First-principles data

- Nb8Fe (Fmmm): r2SCAN computed energy band gap 0.00 eV
- Cd2ZnSe2S (Imm2): HSE06 computed energy band gap 1.74 eV